Computed values

| crystal | symmetry | functional | result |
|---|---|---|---|
| Mg6RhBi2 | Immm | r2SCAN+rVV10 | number of electrons in occupied 4d states per Rh atom 9.2; occupied Rh 4d band centre relative to E_F -1.93 eV; number of electrons in occupied 6s states per Bi atom 1.9; occupied Bi 6s band centre relative to E_F -11.23 eV; number of electrons in occupied 6p states per Bi atom 4.8; occupied Bi 6p band centre relative to E_F -2.71 eV |
| In₄LaCa₅ | No. 123 | r2SCAN | mean Ca Bader volume 16.6 Å3; mean La Bader volume 55.6 Å3; mean In Bader volume 42.6 Å3 |
| Be₂Si₂As₃P | No. 5 | r2SCAN | effective hole mass along a direction 19° from the a axis 0.27 mₑ; hole eff. mass (b direction) 0.38 mₑ; m_h at 19° to the (001) plane normal 0.59 mₑ |
| CeCaK₂F₈ | No. 119 | r2SCAN | average Bader charge of K 0.89 e; average Bader charge of Ca 1.72 e; average Bader charge of Ce 2.66 e; average Bader charge of F -0.77 e |
| C₇H₂₀ClO₂PSi₂ | No. 2 | r2SCAN+rVV10 | effective mass of electrons 0.79 mₑ |
| C6H8O6 | P21 | r2SCAN+rVV10 | bulk modulus 22 GPa |
| SrLiSbS₃ | No. 14 | r2SCAN | hole effective mass m_h* at 2° from [001] 1.1 mₑ; hole eff. mass (b direction) 1.1 mₑ; hole effective mass m_h* at 2° from the (100) normal 2.5 mₑ |
| ZnCuF₆ | No. 163 | r2SCAN | zz component of the Cu electric-field-gradient tensor in its principal axis system -0.09 ×10²¹ V/m²; asymmetry parameter η of the Cu EFG tensor 0.00; absolute value of eQV_zz/h at the copper nucleus 0.470 MHz; highest nuclear quadrupole resonance frequency of copper 0.235 MHz; zz component of the Zn electric-field-gradient tensor in its principal axis system -1.81 ×10²¹ V/m²; asymmetry parameter η of the Zn EFG tensor 0.00 |